## NaSnF$_3$ in R3c
PBEsol results
maximum longitudinal piezoelectric stress coefficient: 1.05 C/m2
largest d$_{33}$ over all crystal orientations: 95.6 pC/N
highest longitudinal piezoelectric g constant: 592.2 mV m/N
maximum shear-mode piezoelectric charge coefficient: 176.7 pC/N
d$_h$: 47.3 pC/N
maximum electromechanical coupling coefficient k_t²: 44.1 %

## LaBiNb$_2$O$_8$ in C2
PBEsol results
maximum longitudinal piezoelectric stress coefficient: 1.79 C/m2
largest d$_{33}$ over all crystal orientations: 20.9 pC/N
highest longitudinal piezoelectric g constant: 59.9 mV m/N
maximum shear-mode piezoelectric charge coefficient: 37.8 pC/N
d$_h$: 0.2 pC/N
maximum electromechanical coupling coefficient k_t²: 5.2 %

## YBiMoO$_6$ in Pca2$_1$
r2SCAN results
maximum longitudinal piezoelectric stress coefficient: 2.14 C/m2
largest d$_{33}$ over all crystal orientations: 17.9 pC/N
highest longitudinal piezoelectric g constant: 75.4 mV m/N
maximum shear-mode piezoelectric charge coefficient: 32.5 pC/N
d$_h$: 19.3 pC/N
maximum electromechanical coupling coefficient k_t²: 14.7 %

## LaCuS$_2$ in P3m1
PBEsol results
maximum longitudinal piezoelectric stress coefficient: 0.16 C/m2
largest d$_{33}$ over all crystal orientations: 4.2 pC/N
highest longitudinal piezoelectric g constant: 29.9 mV m/N
maximum shear-mode piezoelectric charge coefficient: 9.4 pC/N
d$_h$: 0.4 pC/N
maximum electromechanical coupling coefficient k_t²: 0.2 %